DFT results

| Formula | Symmetry | System | Theory | Remark | Shortest H-N interatomic distance [Å] | H offset from the closest perfect-lattice Ti position (a vacancy) [Å] |
|---|---|---|---|---|---|---|
| TiTaN2 | I4_1/amd, #141 | hydrogen trapped by the tantalum vacancy, H-N coordination number 1, one Ti leaves its site to form the antisite Ti_Ta | r²SCAN | the real crystal is probably full of vacancies, unlike this ideal one | 1.03 | 1.08 |